{"formula": "ZnCd2Mn3Te6", "sg": "P312", "xc": "PBE", "remark": "not the ground state", "ρ [g/cm³]": 6.473, "average nearest-neighbour interatomic distance [Å]": 2.926, "unit-cell edge length a [Å]": 7.288, "unit-cell parameter c [Å]": 6.808, "average bond length from Cd to its 6 closest atoms [Å]": 3.004, "average bond length from Zn to its 6 closest atoms [Å]": 3.023}